DFT results

When the breaking by HF2⁻ in the presence of NH4⁺, in water, of the Si-Si bond of an edge SiF2-Si on a ten-atom silicon cage capped with H (a (100)-face cluster model of silicon) (associative route in 1 M pre-associated etchant with 3 extra explicit solvent waters) is calculated with ωB97M-V/C-PCM//B3LYP-D4 (remark: this method missed its lab check; no saddle was found, so a constrained structure stands in for it), the Gibbs energy change from the separated reactants to transition state 2 (Si–Si bond scission) at 25 °C is 52.7 kJ mol⁻¹.
When the cleavage of the Si–Ge bond by aqueous HF2⁻ in the SiH2(GeH3)-GeH3 cluster model of SiGe (6 additional explicit H₂O, etchant at 1 mol L⁻¹, associative reaction path) is calculated with PBE0-D3(BJ)/SMD//B3LYP-D4 (remark: this method missed its lab check; the change with temperature is unreliable; rough, as its top isn't a saddle; ωB97M-V's barriers for Ge and SiGe are far above those from measured etch rates), the log10 of the Eyring rate constant per bond (s⁻¹) at 80 °C and 1 M etchant is -2.2.
When Hf on Si's site next to P on Si's site in α-quartz SiO2 [P3221] (charge 0, spin 1/2, about C1 symmetry, nucleus: P with 4 O at 1.58 to 1.73 Å, part of the defect and with the most spin) is calculated with DD-PBE0 on HSE06 geometries (remark: this charge is never the stable one; the isotropic part lacks core polarization), the isotropic ³¹P hyperfine coupling constant is 3524 MHz and the axial hyperfine parameter b of phosphorus-31 (with A∥ = a + 2b) is 156 MHz.
We ran detailed balance with unit sticking on optB88-vdW//rev-vdW-DF2 on SiCl2F2 adsorbed on Si-terminated HfSi(210) (axes b < c < a) (remark: the same calculation in rev-vdW-DF2 missed its lab check on binding energies) and found that its log10 of the desorption rate constant in s⁻¹ at 200 °C is 10.2, its log10 of the desorption rate constant in s⁻¹ at 300 °C is 11.2 and its log10 of the desorption rate constant in s⁻¹ at 400 °C is 11.8.
When an In atom (neighbours O at 2.07, 2.11, 2.27 and 2.38 Å; H at 1.78 Å; nearest metal Ga at 3.28 Å; 1.65 Å from the defect) at an O vacancy holding one H (charge -1; as H on metal; the missing O was bonded to 2 In and 1 Ga; nearest metals In at 1.6 Å, Ga at 2.4 Å, In at 2.4 Å, Ga at 2.8 Å and Zn at 3.1 Å) in amorphous In-Ga-Zn oxide (In:Ga:Zn = 2:3:1) is calculated with HSE06 ΔSCF on r2SCAN geometries (remark: not checked against measurements; a learned potential made the glass; metals trap two of the electrons, and in HSE06 such forms are almost never as stable as charge +1; without the cell's charged background, about 0.2 eV higher per unit of positive charge), the In 3d XPS binding energy shift vs. the mean over In atoms in the defect-free film is -0.24 eV.
When the Si(OSiH3)F2-OSiH3 cluster model of SiO2 at the fourth transition state of its aqueous Si-O bond cleavage by HF2⁻ (6 further explicit waters, etchant at 1 mol/L, associative path; at this point: Si-O breaks) is calculated with B3LYP-D4/C-PCM, the length of the Si–O bond to the leaving group is 2.796 Å and the imaginary frequency magnitude is 57 cm-1.
When an O vacancy in a stack of amorphous Al2O3 between W(110) electrodes with 6.2 more O per nm² (5.7 Å from the electrode's outer plane at interface 2, in the amorphous Al2O3, at a site bonded to 3 Al, 8.8×10¹³ per cm²) is calculated with HSE (remark: one site in one model; not checked against measurements), the formation energy at the metal gate Fermi level, chemical potential from O2 molecules is 6.56 eV, the reaction energy for O scavenging from this site by the electrode, interstitial incorporation in its interior (negative = exothermic) is 7.32 eV and the E(O moved to nearer interface) − E(O at this site) is 2.68 eV.
We ran GGA-PBEsol on a kink in the [011]-oriented step on the (100) surface of Co [Fm-3m, cubic] (6-fold coordinated Co site (neighbors within 2.94 Å) on vicinal (11 -2 1) with 9.0 Å wide terraces and a kink–kink distance of 7.3 Å, no reconstruction) and found that its displacement Δz from the ideal bulk site along the outward normal of the vicinal surface is -0.15 Å, its average relative bond-length change Δd/d_bulk is -3.0 %, its occupied d-band center relative to the Fermi level is -2.06 eV and its on-site magnetic moment m is 1.88 μ_B.
We ran r2SCAN-D4//rev-vdW-DF2 on solid Sc(C8H13O3)3 (C8H13O3 has SMILES CC([O-])=CC(=O)OC(C)(C)C) (hypothetical molecular crystal built by substitution into the Fe analogue's structure, P21/c, 4 f.u. per primitive cell) (remark: the same calculation in rev-vdW-DF2 missed its lab check on differences between like compounds) and found that its magnitude of the static lattice energy (vibrations neglected) is 143.0 kJ mol⁻¹, its estimated sublimation enthalpy ΔH_sub at 298 K (static ΔE_sub − 2RT) is 138.0 kJ mol⁻¹ and its D4 term of the sublimation energy excluding zero-point and thermal effects is 103.8 kJ mol⁻¹.
When a C atom (bonded to 3 H and O) of intact adsorbed MeOH on bare a-Al2O3 (0.90 nm⁻² coverage) is calculated with r2SCAN+rVV10 (remark: one small patch, and a learned potential made the glass; at best metastable, as a reacted form is lower), the internuclear distance of the carbon-hydrogen bond is 1.09 Å, the internuclear distance of the carbon-oxygen bond is 1.45 Å and the height above the topmost non-hydrogen atom of the adsorbate-free surface is 1.1 Å.
We ran r2SCAN+rVV10 with HSE06 band edges on manganese in an interstitial position (Mn(i)) in rhombohedral Sb2Te3 [R-3m, rhombohedral] (chemical potentials referenced to the elemental phases) (remark: an unsure finite-size correction; a lower state may be missing; not checked against measurements) and found that its formation energy for EF in the middle of the band gap is 0.07 eV and its ground-state defect charge for EF − EV = Eg/2 is 2 e.
When vacancy-mediated antimony diffusion in TaC [Fm-3m, cubic] (substitutional on the C site, paired with a C vacancy, chemical potentials limited by the elemental phases or spontaneous vacancy formation, competing compounds neglected) is calculated with optB86b-vdW on r2SCAN geometries (remark: the same calculation in r2SCAN missed its lab check; may not be converged with the cell's size; diffusion in real samples may be far faster), the diffusion activation energy at the equilibrium vacancy concentration under Ta-rich conditions is 3.43 eV and the diffusion activation energy at the equilibrium vacancy concentration under C-rich conditions is 4.03 eV.
We ran LDA on Tb-doped monoclinic Hf0.5Zr0.5O2 (P21/c) with Tb on 6.25% of cation sites and charge-compensating vacancies on 1.56% of O sites (fully relaxed, single Hf15Zr15Tb2O63 SQS) (remark: not checked against measurements) and found that its average ion-clamped dielectric constant ε∞ is 5.05.
When the aqueous-phase hydrolysis of the Si-O linkage by water in the Si(OSiH3)(OH)2-OSiH3 cluster representing SiO2 (pure water, 4 explicit water molecules added, via the associative pathway) is calculated with LC-ωPBE-D3(BJ)/SMD//B3LYP-D4 (remark: this method missed its lab check; the change with temperature is unreliable), the log10 of the reaction rate per bond in 1/s from the Eyring equation for pure water at 80 °C is -0.9 and the log10 of the reaction rate per bond in 1/s from the Eyring equation for pure water at 160 °C is -0.5.
When the aqueous cleavage of the In-As bond of In(OH)2(H2O)-AsH2 (a cluster model of InAs) by OH⁻ (4 further explicit waters, etchant at 1 mol/L, hydrolysis) is calculated with B3LYP-D4/C-PCM (remark: this method missed its lab check; the metal has fewer neighbors than in many solids, so may react far more easily than its film; the metal may hold too few waters; ωB97M-V's barriers on metals are below measured ones), the increase in Gibbs energy at 25 °C across the pair of points setting the barrier in ωB97M-V is 127.0 kJ mol⁻¹.
When Si_Ga point defect close to the interface of amorphous SiO2 on amorphous InGaZnO4 (3.7 Å into the amorphous InGaZnO4 from interface 2, at a site bonded to 5 O, Fermi level at the VBM of amorphous InGaZnO4, against Si and α-Ga) is calculated with r²SCAN (remark: one site in one model; not checked against measurements), the defect formation energy in charge state +1 is -4.64 eV.
When a C atom (in C2H5; bonded to 2 H and C, and to Al of the surface) of reacted AlEt3 (split into C4H10Al (on Al and N) and C2H5 (on Al)) on pristine AlN (10-10) facet (1.08 nm⁻² coverage) is calculated with r2SCAN+rVV10 (remark: other products may be lower), the minimum C–H bond length is 1.09 Å, the longest C-H bond distance is 1.10 Å, the interatomic distance between bonded C atoms is 1.54 Å, the d(C–Al_surf) is 2.02 Å and the height above the topmost non-hydrogen atom of the adsorbate-free surface is 2.0 Å.
We ran rev-vdW-DF2 on r2SCAN+rVV10 geometries on the reaction B-N + HCl → B-Cl + H-N of one molecule with one B-N bond in non-crystalline sp² BN (for cleavage of one 1.45 Å bond selected for a low transition-state energy, where the attacked B has 3 N neighbors and the departing N has 3 B neighbors, with angles of 112° and 115° to the bond at that N) (remark: not checked against measurements; the glass is a bond-switching model) and found that its ΔE(free molecule + empty glass → pre-reaction complex) is -0.47 eV.
We ran LAK on r2SCAN geometries on an In atom (bonded to 5 O at 2.07 to 2.18 Å) in a-InGaZnO (In:Ga:Zn = 3:1:1) (no defects, quench #5) (remark: such values missed their lab check, which had only other elements; a learned potential made the glass) and found that its quadrupole coupling constant C_Q of ¹¹⁵In is 244 MHz.
When an O atom (bonded to 4 Zn; 2.88 Å from the defect) at interstitial H (charge +1; as a hydroxyl; nearest metals Zn at 2.3 Å, Zn at 2.4 Å, In at 2.6 Å, In at 2.8 Å and In at 2.9 Å) in non-crystalline In-Zn oxide of metal composition In:Zn = 1:3 is calculated with HSE06 on r2SCAN geometries (remark: such values missed their lab check; a learned potential made the glass), the ¹⁷O quadrupole coupling C_Q (eQV_zz/h) is 1.74 MHz.
We ran r2SCAN on PBEsol geometries on Mo36Si24C40 as a non-crystalline solid (quenched from the melt) (remark: some light atoms bonded to each other; a learned potential made the glass) and found that its approximate fractional Mo character of the projected DOS at εF is 85 %, its approximate fractional Si character of the projected DOS at εF is 5 % and its approximate fractional C character of the projected DOS at εF is 10 %.
We ran GGA-PBEsol on the band of the antisymmetric C-H stretch of CH3 bonded to N (2 modes per cell) at the reacting site before the step NMe2* + H* → HNMe2 (earlier: HNMe2 dissociates at a bond to H) on clean Ir(111) (cell area 1.0 nm²) (remark: not checked against measurements) and found that its out-of-plane IR intensity per cell is 0.0 km/mol.
When a surface Si atom (bonded to 3 Ge, and to O of the adsorbate; 2.7 Å below the adsorbate-free surface's top heavy atom) beside reacted N2O (split into N2 (with no bond to the surface) and O (on Si)) on dimerized (100) face of Si0.5Ge0.5, each dimer carrying OH on its silicon atom and H on its germanium atom, with the OH groups zigzagging from side to side along the row (0.82 nm⁻² coverage) is calculated with r2SCAN ΔSCF on r2SCAN+rVV10 geometries (remark: one random arrangement of the alloy; other products may be lower), the Si 2p3/2 BE (vs. E_vac of the adsorbate-free surface, one-point calibration to experiment) is 104.51 eV, the Si 2p3/2 chemical shift referenced to the substrate's own Si 2p3/2 line is 0.88 eV, the ΔBE_initial(Si 2p3/2) vs. substrate peak is 0.58 eV and the Si 2p3/2 core-level shift from the substrate line (final-state part only) is 0.30 eV.
When silicon-site iridium (Ir(Si)) in beta-Si3N4 [P6_3/m, hexagonal] (charge 0, spin 1/2, about Cs symmetry, nucleus: N with 2 Si at 1.71 Å and 1 Ir at 1.86 Å, 1.86 Å from the atom with the most spin) is calculated with HSE, the p-projected spin magnetization within the atom's PAW sphere is 0.039 electrons.